Calculated properties

CsLiH2 [R3m] by PBEsol+D4 → hole mass (harmonic mean over directions) 0.812 m_e
Bi3InS6 [R3m] by LDA → hole mass (harmonic mean over directions) 0.321 m_e
tetragonal Sr2PtSe [#123] by r²SCAN (remark: doubtful) → hole mass (harmonic mean over directions) 0.400 m_e
RbBrCl2 [P63/mmc] by r²SCAN (remark: doubtful) → hole mass (harmonic mean over directions) 2.476 m_e
In2Al5As4P3 [R3m] by r²SCAN → hole mass (harmonic mean over directions) 0.314 m_e
trigonal HfZrSnS6 [#149] by r2SCAN+D3(BJ) → hole mass (harmonic mean over directions) 0.863 m_e
triclinic CaThIBr5 [#1] by HSE06+D3(BJ) (remark: doubtful) → hole mass (harmonic mean over directions) 2.794 m_e
rhombohedral Hg2Zn3Se2Te3 [#160] by HSE06 (remark: doubtful: the gap is so narrow that the bands may be inverted) → hole mass (harmonic mean over directions) 0.145 m_e
Cs4GaI5 [I4] by PBEsol (remark: doubtful) → hole mass (harmonic mean over directions) 2.913 m_e
tetragonal InBiV2O8 [#119] by r²SCAN → hole mass (harmonic mean over directions) 1.335 m_e, highest zone-centre vibration of the computed cell 907.6 cm⁻¹
orthorhombic Ba2SrO3 [#71] by TASK (remark: doubtful) → hole mass (harmonic mean over directions) 0.992 m_e
PbCd5Te2S4 [P1] by SOGGA (remark: doubtful) → hole mass (harmonic mean over directions) 0.938 m_e
monoclinic PbHgTeSe [#8] by PBEsol (remark: doubtful) → hole mass (harmonic mean over directions) 0.610 m_e
LiTiNO [Pmmn] by r²SCAN (remark: doubtful) → hole mass (harmonic mean over directions) 0.371 m_e
tetragonal Ti4Pt4PbSi3 [#121] by r²SCAN → hole mass (harmonic mean over directions) 0.673 m_e
tetragonal YGe2NbO8 [#119] by v2-sregTM → hole mass (harmonic mean over directions) 2.627 m_e